single zinc atom on the (111) face of aluminum / r2SCAN+rVV10 / distance to the nearest Al atom (at its lowest site) 2.61 Å / height above the clean surface's outermost atom (at its lowest site) 1.99 Å / magnitude of its Hirshfeld spin moment (at its lowest site) 0.00 μB / energy in the hcp hollow less that in the fcc hollow -0.038 eV